DFT results

Formula & Case & Functional & Remark & Molecular layer thickness, taken as the vertical distance from the uncoated surface's top atom to the layer's top atom, H not counted [Å] \\
\hline
clean rutile TiO2(110) & ordered monolayer of the amine C6H7N (R-NH2 → RNH2*, R = phenyl), 5.23 molecules/nm², 2 per cell & rev-vdW-DF2 & this kind of calculation missed its lab check; sensitive to the slab's thickness; not every molecule is bonded to the surface & 5.1 \\
clean rutile GeO2(110) & ordered monolayer of the amine C10H6F17N (R-NH2 → RNH2*, R = 1H,1H,2H,2H-perfluorodecyl), 2.24 molecules/nm², 2 per cell & rev-vdW-DF2 & this kind of calculation missed its lab check; sensitive to the slab's thickness & 9.1 \\
bare Ta(110) surface & ordered monolayer of the thiol C12H10S (R-SH → RS* + ½ H2, R = biphenyl-4-yl), 4.35 molecules/nm², 2 per cell & rev-vdW-DF2 & this kind of calculation missed its lab check & 10.3 \\
bare RuAl(110) & ordered monolayer of the alkyne C10H18 (R-C≡CH → RCC* + ½ H2, R = octyl), 3.19 molecules per nm², 2 per cell & rev-vdW-DF2 & this kind of calculation missed its lab check; r2SCAN+rVV10's magnetism here may be an artefact & 7.7 \\
bare Co(0001) surface & ordered monolayer of the phosphonic acid C12H24F3O3P (R-PO(OH)2 → RPO3H* + ½ H2, R = 12,12,12-trifluorododecyl), 3.17 molecules/nm², 1 per cell & rev-vdW-DF2 & this kind of calculation missed its lab check & 12.3 \\
clean rutile SnO2(110) & ordered monolayer of the thiol C12H23F3S (R-SH → RS* + H*, R = 12,12,12-trifluorododecyl, H* on a surface anion), 3.11 molecules/nm², 2 per cell & rev-vdW-DF2 & this kind of calculation missed its lab check; sensitive to the slab's thickness & 10.4 \\
bare (10-10)-oriented GaN surface & ordered monolayer of the amine C10H6F17N (R-NH2 → RNH2*, R = 1H,1H,2H,2H-perfluorodecyl), 2.43 molecules/nm², 2 per cell & rev-vdW-DF2 & this kind of calculation missed its lab check; protons moved, so the layer isn't quite the equation's product & 10.1 \\
bare Rh(111) surface & ordered monolayer of the sulfonic acid C6H6O3S (R-SO3H → RSO3* + ½ H2, R = phenyl), 4.02 molecules/nm², 2 per cell & rev-vdW-DF2 & this kind of calculation missed its lab check & 7.2 \\
bare Ni(111) & ordered monolayer of the phosphonic acid C10H6F17O3P (R-PO(OH)2 → RPO3H* + ½ H2, R = 1H,1H,2H,2H-perfluorodecyl), 2.4 molecules per nm², 1 per cell & rev-vdW-DF2 & this kind of calculation missed its lab check & 11.6 \\
bare AlN(10-10) & ordered monolayer of the thiol C2H6S (R-SH → RS* + H*, R = ethyl, H* on a surface anion), 3.24 molecules per nm², 1 per cell & rev-vdW-DF2 & this kind of calculation missed its lab check & 3.7 \\
bare Cu(100) surface & ordered monolayer of the alcohol C10H5F17O (R-OH → RO* + ½ H2, R = 1H,1H,2H,2H-perfluorodecyl), 3.16 molecules/nm², 1 per cell & rev-vdW-DF2 & this kind of calculation missed its lab check & 12.4 \\
bare Au(111) surface & ordered monolayer of the amine C4H11N (R-NH2 → RNH2*, R = butyl), 4.58 molecules/nm², 1 per cell & rev-vdW-DF2 & this kind of calculation missed its lab check; without the herringbone reconstruction & 6.7 \\
bare hexagonal La2O3(0001) & ordered monolayer of the carboxylic acid C5H10O2 (R-COOH → RCOO* + H*, R = butyl, H* on a surface anion), 2.99 molecules/nm², 2 per cell & rev-vdW-DF2 & this kind of calculation missed its lab check; includes a rearrangement of the surface & 4.6 \\
bare tetragonal SrTiO3(001), SrO-ended & ordered monolayer of the phosphonic acid C8H19O3P (R-PO(OH)2 → RPO3H* + H*, R = octyl, H* on a surface anion), 3.3 molecules per nm², 1 per cell & rev-vdW-DF2 & this kind of calculation missed its lab check & 9.1 \\
bare Nb(110) & ordered monolayer of the thiol C12H26S (R-SH → RS* + ½ H2, R = dodecyl), 3.72 molecules per nm², 2 per cell & rev-vdW-DF2 & this kind of calculation missed its lab check & 12.8 \\
bare W(110) & ordered monolayer of the thiol C6HF5S (R-SH → RS* + ½ H2, R = pentafluorophenyl), 2.83 molecules per nm², 1 per cell & rev-vdW-DF2 & this kind of calculation missed its lab check; a packing with broken molecules is lower, so the layer may not last & 6.1 \\
bare Ir(111) surface & ordered monolayer of the phosphonic acid C6H6F9O3P (R-PO(OH)2 → RPO3H* + ½ H2, R = 1H,1H,2H,2H-perfluorohexyl), 2.24 molecules/nm², 1 per cell & rev-vdW-DF2 & this kind of calculation missed its lab check & 8.5 \\
Si(111), with one OH on each top Si atom & ordered monolayer of the silanetriol C4H12O3Si (O-H* + R-Si(OH)3 → O-Si(OH)2R* + H2O, R = butyl), 3.13 molecules/nm², 2 per cell & rev-vdW-DF2 & this kind of calculation missed its lab check; the silanes aren't cross-linked & 6.2 \\
unmodified ZrO2(001) in the monoclinic phase & ordered monolayer of the sulfonic acid C4H10O3S (R-SO3H → RSO3* + H*, R = butyl, H* on a surface anion), 2.48 molecules/nm², 2 per cell & rev-vdW-DF2 & this kind of calculation missed its lab check; includes a rearrangement of the surface & 4.4 \\
bare Ag(111) & ordered monolayer of the amine C18H39N (R-NH2 → RNH2*, R = octadecyl), 4.63 molecules per nm², 1 per cell & rev-vdW-DF2 & this kind of calculation missed its lab check & 20.8 \\
bare (110)-oriented NiAl surface & ordered monolayer of the phosphonic acid C8H19O3P (R-PO(OH)2 → RPO3* + H2, R = octyl), 3.46 molecules/nm², 2 per cell & rev-vdW-DF2 & this kind of calculation missed its lab check; the molecules pull a cation off the surface, and may etch it & 9.8 \\
hydroxylated alpha-Al2O3(1-102), 4.1 terminal OH nm⁻² and 4.1 bridging OH nm⁻² & ordered monolayer of the silanetriol C4H12O3Si (O-H* + R-Si(OH)3 → O-Si(OH)2R* + H2O, R = butyl), 4.11 molecules/nm², 1 per cell & rev-vdW-DF2 & this kind of calculation missed its lab check; the silanes aren't cross-linked & 4.7 \\
bare Mo(110) surface & ordered monolayer of the thiol C11H25NS (R-SH → RS* + ½ H2, R = 11-aminoundecyl), 4.77 molecules/nm², 1 per cell & rev-vdW-DF2 & this kind of calculation missed its lab check & 14.6 \\
bare Pt(111) surface & ordered monolayer of the alcohol C12H26O (R-OH → RO* + ½ H2, R = dodecyl), 3.75 molecules/nm², 1 per cell & rev-vdW-DF2 & this kind of calculation missed its lab check & 11.7 \\
bare Al(111) surface & ordered monolayer of the phosphonic acid C4H11O3P (R-PO(OH)2 → RPO3H* + ½ H2, R = butyl), 3.63 molecules/nm², 1 per cell & rev-vdW-DF2 & this kind of calculation missed its lab check & 6.1 \\